transition-state theory on optB88-vdW//r²SCAN+rVV10 predicts that HfI4 adsorbed on a full inhibitor layer of (dimethylamino)trimethylsilane (bound by SiMe3(NMe2) + H* → SiC3H9* + C2H7N; 2.5 per nm²) on amorphous HfO2 surface with an OH density of 6.7 nm⁻² (A = 1.19 nm², P = 10 Pa) (remark: not checked against measurements; one patch of a glass that a learned potential made; with estimated vibrations) has a log10 of the equilibrium fractional coverage by the intact molecule, ignoring reactions (250 °C) of -5.4.